With r2SCAN+rVV10, we obtain for a 5-layer stack of MoS2 in AbA BcB CbC AcA CaC stacking (sites lettered from the bottom, anions in capitals) (remark: not checked against measurements) a conduction band minimum at K relative to the top vacuum level of -4.387 eV, a wavefunction weight on layer 1 from the bottom at the conduction band edge E_c of 0.00 %, a wavefunction weight on layer 2 from the bottom at the conduction band edge E_c of 0.00 %, a wavefunction weight on layer 3 from the bottom at the conduction band edge E_c of 0.00 %, a wavefunction weight on layer 4 from the bottom at the conduction band edge E_c of 100 % and a wavefunction weight on layer 5 from the bottom at the conduction band edge E_c of 0.00 %. With HSE06 on r2SCAN+rVV10 geometries, we obtain for a 5-layer stack of BN in Ab Bc Ab Ca Ab stacking (sites lettered from the bottom, anions in capitals) (remark: not checked against measurements) a M-valley conduction band edge E_c relative to the vacuum level on the upper side of -0.999 eV, a wavefunction weight on layer 1 from the bottom at the conduction band edge E_c of 8 %, a wavefunction weight on layer 2 from the bottom at the conduction band edge E_c of 46 %, a wavefunction weight on layer 3 from the bottom at the conduction band edge E_c of 28 %, a wavefunction weight on layer 4 from the bottom at the conduction band edge E_c of 14 % and a wavefunction weight on layer 5 from the bottom at the conduction band edge E_c of 3 %. Calculations on a 5-layer stack of WSe2 in AbA CaC AcA CbC BcB stacking (sites lettered from the bottom, anions in capitals) with r2SCAN+rVV10 (remark: not checked against measurements) yield an E_CBM(0.53 Γ→K) − E_vac (top side) of -3.866 eV, a wavefunction weight on layer 1 from the bottom at the conduction band edge E_c of 8 %, a wavefunction weight on layer 2 from the bottom at the conduction band edge E_c of 31 %, a wavefunction weight on layer 3 from the bottom at the conduction band edge E_c of 37 %, a wavefunction weight on layer 4 from the bottom at the conduction band edge E_c of 18 % and a wavefunction weight on layer 5 from the bottom at the conduction band edge E_c of 6 %. With r2SCAN+rVV10, we obtain for a 5-layer stack of WS2 in AbA BcB CbC BcB AbA stacking (sites lettered from the bottom, anions in capitals) (remark: not checked against measurements) an E_CBM(0.53 Γ→K) − E_vac (top side) of -4.039 eV, a wavefunction weight on layer 1 from the bottom at the conduction band edge E_c of 9 %, a wavefunction weight on layer 2 from the bottom at the conduction band edge E_c of 24 %, a wavefunction weight on layer 3 from the bottom at the conduction band edge E_c of 34 %, a wavefunction weight on layer 4 from the bottom at the conduction band edge E_c of 24 % and a wavefunction weight on layer 5 from the bottom at the conduction band edge E_c of 9 %.